crystal; symmetry; case; functional; remark; result; expt.
Cs2BaThS4; P2/m; As incorporated on the S sublattice (As_S) (next to 1 Th), x_As = 25%; PBEsol+SOC; doubtful: the moment doesn't fit the electron count, so bands are partly filled on this k-mesh; "net spin magnetization integrated over the cell 0.584 μ_B; maximum atom-resolved spin moment 0.191 μ_B; maximum on-site orbital magnetic moment (absolute value) 0.024 μ_B"; -
YAg2Al2(110) surface; P4/nmm; film 4.2 angstroms in thickness; PBEsol; -; work function φ 4.22 eV; -
NbIr2Rh; P4/mmm; neutral Ir-on-Nb antisite defect (Ir_Nb), 32-atom host supercell; mBEEF; -; DOS within ~0.4 eV of EF 0.620 states/eV per atom; -
Mg4IrPtIn2(11-20) surface; P-6m2; film 6.9 angstroms in thickness; r2SCAN; doubtful; DOS within ~0.2 eV of EF 0.569 states/eV per atom; -
La2Zr2GeO9; C2/m; S incorporated on the O sublattice (S_O) (site 7 of 7), sublattice concentration 1/18; SevenNet-0 (machine-learned potential); -; substitution energy 2.71 eV; -
Fe4Pt3Ni; C2/m; Co substituting for Pt (next to 8 Fe, 2 Ni and 2 Pt), 16.7% Co; r2SCAN; -; "DOS within ~0.4 eV of EF 0.643 states/eV per atom; spin polarisation in the vicinity of the Fermi level -60.93 %; net spin magnetization integrated over the cell 29.71 μ_B; maximum atom-resolved spin moment 3.284 μ_B"; -
Mn3Ga; P63/mmc; -; WC; "not the ground state; doubtful: the cells may be in different spin or electronic states, so their differences needn't come from the stated change"; net magnetization 0.80 Bohr magnetons per atom; Mn3Ga (D0_22, I4/mmm): saturation moment per atom = 0.1 μB
LaCN2F; P21/m; -; HSE06; -; calculated E_gap 4.19 eV; -
Zr2ZnIn; -; (100) film, about 11 Å thick ({110} on the underlying tetragonal axes), with Sn for the outermost In; r2SCAN; -; work function φ 3.86 eV; -
Ti6In2O(111) surface; Fm-3m; film 4.8 angstroms in thickness; r2SCAN; -; work function φ 4.58 eV; -
Cd4Zn2S5Se; P3m1; Au substituting for Cd (site 1 of 4), 1 in 12; LDA; doubtful: it includes the strain energy of another functional's geometry; substitution energy 1.73 eV; -
InGaAs2; Cmmm; -; r2SCAN; -; volume per atom 27.0 Å³/atom; -
Sc3PdNi2; P4/mmm; -; LDA; -; DOS within ~0.2 eV of EF 0.630 states/eV per atom; -
Mo15Co; Pm-3m; neutral Mo vacancy (V_Mo) (site 2 of 4), 32-site supercell, μ_Mo at the Mo-rich limit; PBEsol; -; E_f 3.07 eV; -
Sc2Mn3Ge(10-10) surface; P63/mmc; film 4.2 angstroms in thickness; HSE06; -; calculated E_gap 0.00 eV; -
SrPt4ZnSb; P-1; neutral Pt vacancy (V_Pt) (site 2 of 4), 42-atom cell, μi = μi(pure element); r2SCAN; -; E_f 2.06 eV; -
YZr3N4; Pm-3m; Sc incorporated on the Zr sublattice (Sc_Zr), sublattice concentration 1/12; HSE06; -; DOS within ~0.4 eV of EF 0.229 states/eV per atom; -
TiVSi4; C2/m; neutral Si vacancy (next to 4 Si, 1 Ti and 3 V), 36-atom cell, from the pure elements; PBEsol; doubtful: it relaxed to a cell whose proportions differ from the given one's by over 8%; E_f 0.35 eV; -
Sr4SbP2; I-42d; In incorporated on the Sb sublattice (In_Sb), sublattice concentration 1/4; r2SCAN+rVV10; -; DOS within ~0.4 eV of EF 0.308 states/eV per atom; -
SrPb2O2Cl2; C2/m; -; LDA; doubtful: it includes the strain energy of another functional's geometry; ΔEf -1.90 eV per atom; -
Sc3BiTe2(001) surface; Immm; film 18.6 angstroms in thickness; HSE12s; doubtful: it includes the strain energy of another functional's geometry; surface energy per unit area 0.69 J m-2; -
HfTe4; P4/mcc; -; PBEsol; -; volume per atom 30.0 Å³/atom; -
FrGaS2(001) surface; C2/c; film 8.2 angstroms in thickness; HSE06; -; surface energy per unit area 0.38 J m-2; -
D022 TaAl3; I4/mmm; Na substituting for Ta, 1 in 9; HSE06; -; DOS within ~0.4 eV of EF 0.152 states/eV per atom; -